| Formula | System | Theory | Distance from the Bi atom to its nearest neighbour, Zn (charge +3) [Å] | Displacement of the Bi atom from the lattice site (charge +3) [Å] | Distance from the Bi atom to its nearest neighbour, Zn (charge +1) [Å] | Displacement of the Bi atom from the lattice site (charge +1) [Å] | Distance from the Bi atom to its nearest neighbour, Zn (charge 0) [Å] | Displacement of the Bi atom from the lattice site (charge 0) [Å] |
|---|---|---|---|---|---|---|---|---|
| ZnSe | Bi_Se | HSE06 | 2.75 | 1.12 | 2.65 | 0.06 | 2.58 | 0.05 |